Calculated properties

Formula; System; Theory; Remark; Result
interstitial O2 molecule in InGaZnO4 (amorphous, 3 K/ps cooling); at a site beside a void where it rests at charge 0 as a triplet O2 molecule, with O bonded to no metal, and O bonded to no metal; HSE06 (relaxed in HSE06); "a learned potential made the glass; not checked against measurements, and a related check on crystals missed; one site in one model"; "charge-state transition level (-2/0) under the CBM 0.31 eV; charge-state transition level (-1/0) under the CBM 0.46 eV; charge-state transition level (-2/-1) under the CBM 0.16 eV"
interstitial O2 molecule in a-InGaO with In:Ga = 1:2; at a site beside a void where it rests at charge 0 as a triplet O2 molecule, with O bonded to no metal, and O bonded to no metal; r2SCAN meta-GGA; "a learned potential made the glass; not checked against measurements, and a related check on crystals missed; one site in one model; includes a lasting rearrangement of the glass"; "charge-state transition level (-2/0) under the CBM 0.37 eV; charge-state transition level (-1/0) under the CBM 0.43 eV; charge-state transition level (-2/-1) under the CBM 0.31 eV"
interstitial O2 molecule in a-InZnO with In:Zn = 1:3; at a site beside a void where it rests at charge 0 as a triplet O2 molecule, with O bonded to no metal, and O bonded to Zn at 2.47 Å; HSE06 hybrid DFT; "a learned potential made the glass; not checked against measurements, and a related check on crystals missed; one site in one model; includes a lasting rearrangement of the glass"; "charge-state transition level (-2/0) under the CBM 0.35 eV; charge-state transition level (-2/-1) under the CBM 0.20 eV"
nitrogen substituting for oxygen in amorphous indium gallium zinc oxide (In:Ga:Zn = 4:1:1); at an O site originally bonded to In at 2.12 Å, In at 2.15 Å, In at 2.17 Å, In at 2.20 Å; HISS; "a learned potential made the glass; not checked against measurements, and a related check on crystals missed; a single hole may be bound too weakly; one site in one model"; "charge-state transition level (0/+1) under the CBM 0.87 eV; charge-state transition level (-1/0) under the CBM 1.43 eV; charge-state transition level (0/+1) referenced to the VBM 2.11 eV; charge-state transition level (-1/0) referenced to the VBM 1.55 eV"